First-principles data

- the aqueous half-reaction [VO2Cl2]⁻ + H2O + H⁺ + e⁻ ⇌ [VOCl2(OH)(H2O)]⁻: ωB97M-V/SMD//B3LYP-D4 with no outer waters (remark: this method missed its lab check; the method's mean absolute error on like measurements is 0.49 V) standard electrode potential vs SHE 0.83 V
- the aqueous half-reaction [SnF3(OH)2(H2O)]⁻ + 2 H⁺ + 2 e⁻ ⇌ [SnF3]⁻ + 3 H2O: r2SCAN-D4/SMD//B3LYP-D4 with 12 explicit outer waters (remark: the method's mean absolute error on like measurements is 0.30 V) standard electrode potential vs SHE 0.09 V
- aqueous half-reaction [MoOF(OH)3]⁻ + H2O + H⁺ + e⁻ ⇌ [MoF(OH)4(H2O)]⁻: r2SCAN-D4/SMD//B3LYP-D4 with 12 explicit outer waters (remark: the method's mean absolute error on like measurements is 0.30 V) standard electrode potential vs SHE -0.56 V
- the aqueous half-reaction [MoO2F(OH)(H2O)2] + e⁻ ⇌ [MoOF(OH)3]⁻ + H2O: ωB97M-V/C-PCM//B3LYP-D4 with no outer waters and a literature proton hydration energy (remark: the same calculation in ωB97M-V/SMD missed its lab check) standard electrode potential vs SHE 0.24 V
- aqueous half-reaction [SnF4(H2O)2] + 2 e⁻ ⇌ [SnF4]²⁻ + 2 H2O: r2SCAN-D4/SMD//B3LYP-D4 with 12 explicit outer waters (remark: the method's mean absolute error on like measurements is 0.30 V) standard electrode potential vs SHE -0.17 V
- the aqueous half-reaction [MoO3F2(H2O)]²⁻ + H⁺ + e⁻ ⇌ [MoOF2(OH)3]²⁻: PBE0-D3(BJ)/SMD//B3LYP-D4 with no outer waters (remark: the same calculation in ωB97M-V/SMD missed its lab check; the method's mean absolute error on like measurements is 0.38 V) standard electrode potential vs SHE -0.02 V
- aqueous half-reaction [WO(OH)3(H2O)2] + H⁺ + e⁻ ⇌ [W(OH)4(H2O)2]: ωB97M-V/C-PCM//B3LYP-D4 with no outer waters (remark: the same calculation in ωB97M-V/SMD missed its lab check) standard electrode potential vs SHE -0.83 V
- aqueous half-reaction [Sn(H2PO4)(OH)3(H2O)2] + 2 e⁻ ⇌ [Sn(HPO4)(OH)2]²⁻ + 3 H2O, ligand, in any protonation state: phosphate: PBE0-D3(BJ)/SMD//B3LYP-D4 with no outer waters and a literature proton hydration energy (remark: the same calculation in ωB97M-V/SMD missed its lab check; the method's mean absolute error on like measurements is 0.38 V) standard electrode potential vs SHE -0.05 V
- the aqueous half-reaction [Ti(OH)3(H2O)3]⁺ + e⁻ ⇌ [Ti(OH)3(H2O)3]: PBE0-D3(BJ)/SMD//B3LYP-D4 with 12 explicit outer waters (remark: the method's mean absolute error on like measurements is 0.19 V) standard electrode potential vs SHE -0.50 V
- half-reaction [NiCl2(H2O)4]⁺(aq) + e⁻ → [NiCl2(H2O)4](aq): r2SCAN-D4/SMD//B3LYP-D4 with no outer waters and a literature proton hydration energy (remark: the same calculation in ωB97M-V/SMD missed its lab check; the method's mean absolute error on like measurements is 0.26 V; spin-contaminated) standard electrode potential vs SHE 1.95 V
- aqueous half-reaction [Mn(OH)(H2O)5]²⁺ + e⁻ ⇌ [Mn(OH)(H2O)5]⁺: PBE0-D3(BJ)/SMD//B3LYP-D4 with 12 explicit outer waters (remark: the method's mean absolute error on like measurements is 0.19 V; a structure keeps a stray imaginary mode) standard electrode potential vs SHE 0.99 V
- aqueous half-reaction [CrOF4(OH)]⁻ + 3 H⁺ + 3 e⁻ ⇌ [CrF4(H2O)2]⁻: ωB97M-V/C-PCM//B3LYP-D4 with no outer waters (remark: the same calculation in ωB97M-V/SMD missed its lab check) standard electrode potential vs SHE 2.30 V